r2SCAN+rVV10 with independent particles and HSE06's gap gives PdCl3 [C2/c, No. 15] (gap: HSE06, wavelength: 589, thickness: 500) a polarization-dependent absorption edge shift of 0.11 eV, an absorption coefficient at 589 nm of 69.83 per μm, a theoretical maximum solar cell efficiency for a film 500 nm thick of 27.5 % and an ion-clamped dielectric constant within the independent-particle approximation (IPA) of 12.53.
r2SCAN+rVV10 with independent particles and HSE06's gap predicts that vacancy-ordered double perovskite Rb2PtBr6 [Fm-3m] (gap: HSE06, wavelength: 589, thickness: 500) has a polarization-dependent absorption edge shift of 0.00 eV, an absorption coefficient at 589 nm of 0.00 per μm, a theoretical maximum solar cell efficiency for a film 500 nm thick of 7.5 % and an ion-clamped dielectric constant within the independent-particle approximation (IPA) of 4.45.
r2SCAN with independent particles and HSE06's gap predicts that Ba3SiO3 [I-42m, No. 121] (gap: HSE06, wavelength: 808, thickness: 500) has a polarization-dependent absorption edge shift of 0.01 eV, an absorption coefficient at 808 nm of 8.29 per μm, a theoretical maximum solar cell efficiency for a film 500 nm thick of 32.9 % and an ion-clamped dielectric constant within the independent-particle approximation (IPA) of 7.43.
r2SCAN+rVV10 with independent particles and r2SCAN+rVV10's gap gives Si6C8N3F15 [P3, No. 143] (gap: own, wavelength: 589, thickness: 500) a polarization-dependent absorption edge shift of 4.01 eV, an absorption coefficient at 589 nm of 6.42 per μm, a theoretical maximum solar cell efficiency for a film 500 nm thick of 1.0 % and an ion-clamped dielectric constant within the independent-particle approximation (IPA) of 13.34.